formula, symmetry, case, functional, remark, result
TiSnO4 (titanium tin oxide), P2/c, -, G0W0 with the Bethe-Salpeter equation (from r2SCAN), "estimated for the indirect exciton, with the direct one at 4.19 eV", calculated optical gap by G0W0 and the Bethe-Salpeter equation 4.00 eV
Ca2GaAlO5, Pnma, (001) surface, DFT-r2SCAN, -, surface energy 1.4 J/m²